Calculated properties

hexagonal Sn₄B₂TeSe [P6̄m2] by PBEsol => volume 20.2 A^3/atom
rhombohedral AlBiO₃ [R3c], +2% biaxial strain in the (10-10) plane, other dimensions held by r²SCAN (remark: doubtful: two programs disagree under PBEsol) => strain energy E_s 7.672 meV/atom
tetragonal CuPt₆Cr [P4/mmm], P4/mmm order with 33% unlike pairs by BEEF-vdW => net spin moment 0.25 μ_B/atom
orthorhombic SnPb₃SeTe₂S [Pmm2], -1.6% biaxial strain in the (001) plane by HSE06 (remark: doubtful: the cell may not be fully relaxed) => lattice parameter c 8.953 Å, D_calc 7.627 g cm⁻³, mean NN distance 3.022 Å, shortest Se–neighbor distance in the first coordination shell 2.975 Å, maximum first-shell Se–neighbour separation r_max 3.108 Å, lattice strain Δd/d_0 of the (001) planes 0.768 %
Ge3Si4C3 [R3m] by r²SCAN => unit-cell edge length a 3.434 Å, lattice parameter c 44.03 Å, D_calc 4.058 g cm⁻³, mean NN distance 1.991 Å, shortest Ge–neighbor distance in the first coordination shell 2.089 Å, maximum first-shell Ge–neighbour separation r_max 2.419 Å
orthorhombic PbNi₈Gd₂Ge [Immm] by PBEsol => volume 14.5 A^3/atom
beta-ZrSi [Cmcm] by HSE06 => calculated band gap E_g 0.00 eV; vs lab value: ZrSi (phase not stated): band gap 0 eV (metallic, no gap)
rhombohedral MgHg₃CdTe₅ [R3m], at 1.5 GPa by r²SCAN => calculated min. direct gap 0.205 eV
Ni3Au2AgSb2 [Amm2] by r²SCAN => volume 16.9 A^3/atom
RuWO5 [Amm2], +0.75% biaxial strain in the (100) plane by r²SCAN => volume 13.1 A^3/atom
Fe5PtCoNi3 [P4mm], -0.8% biaxial strain in the (001) plane by r²SCAN => net spin moment 1.90 μ_B/atom
trigonal Zr₅SSe₉ [P3m1], at 3 GPa by HSE06+D3 => calculated band gap E_g 0.60 eV
δ-AuSn [P63/mmc], -0.75% uniaxial strain along [0001] by PBEsol => average DOS within approximately ±0.2 eV of the Fermi level 0.328 states/eV per atom, Fermi-surface average of v_F 11.54 10⁵ m/s, strain energy E_s 0.549 meV/atom, uniaxial tensile stress (negative in compression) -1.091 GPa
MgZnSn2As4 [Ama2] by MS-PBEl (remark: doubtful: it includes the strain energy of another functional's geometry) => energy relative to the I4̄ ordering 29.80 meV/atom
rhombohedral PbNb₄C₂ [R3̄m] by PBEsol => lowest zone-center optical phonon frequency (negative if imaginary) 38.19 1/cm
orthorhombic C₂H₄S₂ [Pna2₁], at 3 GPa by rVV10 => volume 11.3 A^3/atom